Calculated properties

We ran PBEsol on ordered In0.5Ga0.5N (Cm, No. 8) (+2.4% (010) biaxial strain) and found that its total energy per atom referenced to zero strain is 13.74 meV atom⁻¹ and its average of the two in-plane principal stresses (tension taken as positive) is 7.167 GPa. When ordered Hf0.25Zr0.75O2 (Pmm2, No. 25) (+2.4% biaxial strain parallel to (100), zero out-of-plane strain) is calculated with PET-OMat-S (machine-learned potential), the total energy per atom referenced to zero strain is 13.52 meV atom⁻¹ and the average of the two in-plane principal stresses (tension taken as positive) is 7.176 GPa. We ran PET-OMAD-S (machine-learned potential) on ordered Sn0.2Si0.8C (I-4m2, No. 119) (+3% (100) biaxial strain) and found that its total energy per atom referenced to zero strain is 28.75 meV atom⁻¹ and its average of the two in-plane principal stresses (tension taken as positive) is 12.91 GPa. When Ta3Hf2C5 (R-3m, No. 166) (+2% (0001) biaxial strain) is calculated with SevenNet-l3i5 (machine-learned potential), the total energy per atom referenced to zero strain is 14.25 meV atom⁻¹ and the average of the two in-plane principal stresses (tension taken as positive) is 9.551 GPa. We ran PBE on ordered Na0.5Li0.5NbO3 (R3, No. 146) (-1.6% (0001) biaxial strain) and found that its total energy per atom referenced to zero strain is 6.211 meV atom⁻¹ and its average of the two in-plane principal stresses (tension taken as positive) is -4.807 GPa. When a sheet of NbWTe4 (+1% biaxial strain in its plane) is calculated with PBE, the total energy per atom referenced to zero strain is 1.907 meV atom⁻¹ and the average in-plane stress σ_2D (+ tensile, − compressive) is 0.760 N/m. We ran PET-OMat-S (machine-learned potential) on Ag7In5 (Imm2) (+0.8% uniaxial strain along [100]) and found that its total energy per atom referenced to zero strain is 0.134 meV atom⁻¹ and its stress along the uniaxial loading direction (positive for tension) is 0.274 GPa. When LaBN2 (P-1, No. 2) (-1.5% (010) biaxial strain) is calculated with MACE-MPA-0 (machine-learned potential), the total energy per atom referenced to zero strain is 4.292 meV atom⁻¹ and the average of the two in-plane principal stresses (tension taken as positive) is -3.589 GPa. We ran CHGNet 0.3.0 (machine-learned potential) on NiCu2Zn (P4/mmm) (+0.8% biaxial strain in the (001) plane) and found that its total energy per atom referenced to zero strain is 0.549 meV atom⁻¹ and its average of the two in-plane principal stresses (tension taken as positive) is 0.863 GPa. We ran PET-MAD-S 1.6 (machine-learned potential) on Ga2CdZn2GeO8 (Cm, No. 8) ([010] axis strained uniaxially by -0.5%) and found that its total energy per atom referenced to zero strain is 0.159 meV atom⁻¹ and its stress along the uniaxial loading direction (positive for tension) is -0.872 GPa. We ran GFN1-xTB (tight binding) on TiO2-B (-2% (001) biaxial strain) and found that its total energy per atom referenced to zero strain is 8.394 meV atom⁻¹ and its average of the two in-plane principal stresses (tension taken as positive) is -6.573 GPa. We ran PET-MAD-S 1.6 (machine-learned potential) on a nanosheet of MoSSe (in-plane ε_xx = ε_yy = +3%) and found that its total energy per atom referenced to zero strain is 22.89 meV atom⁻¹ and its average in-plane stress σ_2D (+ tensile, − compressive) is 3.771 N/m. We ran PBE on orthorhombic NiGe (+1.6% biaxial strain parallel to (010), zero out-of-plane strain) (remark: doubtful) and found that its total energy per atom referenced to zero strain is 6.125 meV atom⁻¹. We ran PBE on TiSiC2 (P3m1) (+4.5% uniaxial strain along [1-100]) and found that its total energy per atom referenced to zero strain is 19.67 meV atom⁻¹ and its stress along the uniaxial loading direction (positive for tension) is 12.01 GPa. We ran r2SCAN+D3(BJ)-ATM on alpha-SnO (+1.5% (001) biaxial strain) and found that its total energy per atom referenced to zero strain is 4.451 meV atom⁻¹ and its average of the two in-plane principal stresses (tension taken as positive) is 2.716 GPa. When NaNO2 (Imm2, No. 44) (under uniaxial strain of +1.6% in the [001] direction, other dimensions fixed) is calculated with PBEsol, the total energy per atom referenced to zero strain is 0.303 meV atom⁻¹ and the stress along the uniaxial loading direction (positive for tension) is 0.950 GPa. We ran PET-OMAD-S (machine-learned potential) on Ga2AlAs3 (P3m1) (-0.8% biaxial strain in the (10-10) plane) and found that its total energy per atom referenced to zero strain is 1.218 meV atom⁻¹ and its average of the two in-plane principal stresses (tension taken as positive) is -1.074 GPa. We ran SevenNet-0 (machine-learned potential) on Si3Ge2Sn (P3m1, No. 156) (-1.2% (10-10) biaxial strain) and found that its total energy per atom referenced to zero strain is 2.226 meV atom⁻¹ and its average of the two in-plane principal stresses (tension taken as positive) is -1.272 GPa. We ran AM05 on LaKC2O6 (Cm, No. 8) (+3% (001) biaxial strain) and found that its total energy per atom referenced to zero strain is 6.147 meV atom⁻¹ and its average of the two in-plane principal stresses (tension taken as positive) is 2.333 GPa. We ran LDA on LaAgOS (P3m1) (+3.6% uniaxial strain along [1-100]) and found that its total energy per atom referenced to zero strain is 3.107 meV atom⁻¹ and its stress along the uniaxial loading direction (positive for tension) is 1.761 GPa. We ran PBEsol on NaOH (R3m, No. 160) (+2.25% shear, axes [0001] and [11-20]) and found that its total energy per atom referenced to zero strain is 0.378 meV atom⁻¹ and its shear stress τ is 0.545 GPa. We ran PW91 on WMoO6 (Fm-3m) (+3% biaxial strain in the (001) plane) and found that its total energy per atom referenced to zero strain is 39.52 meV atom⁻¹ and its average of the two in-plane principal stresses (tension taken as positive) is 14.73 GPa. When Al5CuW2 (P4/mmm, No. 123) (under uniaxial strain of +1.6% in the [100] direction, other dimensions fixed) is calculated with SevenNet-l3i5 (machine-learned potential), the total energy per atom referenced to zero strain is 2.068 meV atom⁻¹ and the stress along the uniaxial loading direction (positive for tension) is 2.775 GPa. We ran EAM (force field) on Al2TaTi (P3m1, No. 156) (-2.4% (0001) biaxial strain) (remark: doubtful: it relaxed to a cell whose proportions differ from the given one's by over 8%) and found that its total energy per atom referenced to zero strain is 13.17 meV atom⁻¹ and its average of the two in-plane principal stresses (tension taken as positive) is -5.441 GPa. When TaBiBa2O6 (Pmm2, No. 25) (+4.5% biaxial strain parallel to (100), zero out-of-plane strain) is calculated with vdW-DF2, the total energy per atom referenced to zero strain is 32.15 meV atom⁻¹ and the average of the two in-plane principal stresses (tension taken as positive) is 5.278 GPa. When CoPd4PtSi3 (Pm, No. 6) (+4.5% shear, axes [001] and [010]) is calculated with MACE-MPA-0 (machine-learned potential), the total energy per atom referenced to zero strain is 6.340 meV atom⁻¹ and the shear stress τ is 3.053 GPa. We ran rigid-ion Morse (force field) on SnGe2SiO8 (P2/m) (+1% biaxial strain in the (001) plane) and found that its total energy per atom referenced to zero strain is 2.653 meV atom⁻¹ and its average of the two in-plane principal stresses (tension taken as positive) is 4.321 GPa. We ran PBE+D3 on ZnCd2STe2 (Imm2, No. 44) (-2% (001) biaxial strain) and found that its total energy per atom referenced to zero strain is 3.702 meV atom⁻¹ and its average of the two in-plane principal stresses (tension taken as positive) is -1.007 GPa. We ran r2SCAN+rVV10 on hexagonal BN (+0.75% (0001) biaxial strain) and found that its total energy per atom referenced to zero strain is 3.254 meV atom⁻¹ and its average of the two in-plane principal stresses (tension taken as positive) is 8.175 GPa. When In5P2As3 (Imm2) (+1.5% biaxial strain in the (010) plane, other dimensions held) is calculated with LDA, the total energy per atom referenced to zero strain is 5.441 meV atom⁻¹ and the average of the two in-plane principal stresses (tension taken as positive) is 2.103 GPa. We ran PBEsol on WCoP (Pnma, No. 62) (under uniaxial strain of +3% in the [010] direction, other dimensions fixed) (remark: doubtful) and found that its total energy per atom referenced to zero strain is 12.85 meV atom⁻¹. When YSc2InN4 (I4/mmm) (+1.5% uniaxial strain along [100]) is calculated with PET-MAD-S 1.6 (machine-learned potential), the total energy per atom referenced to zero strain is 2.326 meV atom⁻¹ and the stress along the uniaxial loading direction (positive for tension) is 3.872 GPa.